Simulation summary

| compound | symmetry | functional | log moment slope with log volume | hydrostatic bulk modulus [GPa] |
|---|---|---|---|---|
| tetragonal Ti4BTe2 | I4/m, #87 | DFT (r2SCAN) | 2.36 | 79.9 |
| tetragonal Rh5Ni2Cr | I4/mmm, #139 | DFT (r2SCAN) | 1.92 | 231 |
| tetragonal PtCo2Nb2 | P4/mbm, #127 | DFT (r2SCAN) | 5.96 | 223 |
| tetragonal Al2Rh2NiCrTi2 | P-4m2, #115 | DFT (r2SCAN) | 2.36 | 173 |
| hexagonal ZnCuTi4C2 | P-6m2, #187 | DFT (r2SCAN) | 4.01 | 138 |
| orthorhombic LaCaB | Cmcm, #63 | DFT (r2SCAN) | 9.75 | 33.9 |
| tetragonal AlZnYCa | P4mm, #99 | DFT (r2SCAN) | -0.65 | 48.9 |
| tetragonal Pt5Ti4Sc | P4/mmm, #123 | DFT (r2SCAN) | 0.88 | 195 |
| La2AgMnSe5 | Cmcm | DFT (r2SCAN) | 0.34 | 65.9 |
| tetragonal AlCrFe2 | P4/mmm, #123 | DFT (r2SCAN) | 1.97 | 137 |
| monoclinic CrPt3Te8 | C2/m, #12 | r2SCAN+rVV10 | 0.31 | 39.9 |
| orthorhombic Ti2Y | Cmcm, #63 | DFT (r2SCAN) | 3.62 | 62.7 |